* monoclinic zirconium(IV) oxide, Hf replacing Zr adjacent to an O self-interstitial, charge -1, spin 1/2, about C1 symmetry, nucleus: O with 1 Hf at 2.05 Å and 2 Zr at 2.07 to 2.12 Å, 4.48 Å from the atom with the most spin: HSE06 (remark: this charge is never the stable one) ¹⁷O Fermi contact term -5.20 MHz, anisotropic ¹⁷O hyperfine coupling constant b (A∥ = a + 2b) -3.03 MHz, ¹⁷O nuclear quadrupole coupling e²Qq/h -0.87 MHz, EFG asymmetry parameter η 0.54, net spin within the atom's Voronoi cell 0.017 electrons, l = 0 projected spin population in the atom's PAW sphere 0.001 electrons
* monoclinic HfO2 in P21/c, Ti on Hf's site next to Zr on Hf's site, charge -1, spin 1/2, about C1 symmetry, nucleus: O with 2 Hf at 2.00 to 2.09 Å and 1 Ti at 2.05 Å, 2.05 Å from the atom with the most spin: r2SCAN on HSE06 geometries (remark: in a test radical the isotropic part was over 25% off the all-electron value) ¹⁷O Fermi contact term 2.25 MHz, anisotropic ¹⁷O hyperfine coupling constant b (A∥ = a + 2b) -1.90 MHz
* α-Al2O3 in R-3c, Ru on Al's site, charge -2, spin 1/2, about C1 symmetry, nucleus: O with 3 Al at 1.75 to 1.86 Å and 1 Ru at 2.23 Å, 2.23 Å from the atom with the most spin: PBEsol on HSE06 geometries (remark: this charge is never the stable one) ¹⁷O Fermi contact term -87.3 MHz, anisotropic ¹⁷O hyperfine coupling constant b (A∥ = a + 2b) -9.99 MHz, ¹⁷O nuclear quadrupole coupling e²Qq/h 2.08 MHz, net spin within the atom's Voronoi cell 0.072 electrons
* rutile TiO2 in P42/mnm, Tc on Ti's site, charge +2, spin 1/2, about C2 symmetry, nucleus: O with 3 Ti at 1.93 to 1.97 Å, 5.45 Å from the atom with the most spin, mean of 4 alike: r2SCAN on HSE06 geometries (remark: in a test radical the isotropic part was over 25% off the all-electron value) ¹⁷O Fermi contact term -2.00 MHz, anisotropic ¹⁷O hyperfine coupling constant b (A∥ = a + 2b) -0.08 MHz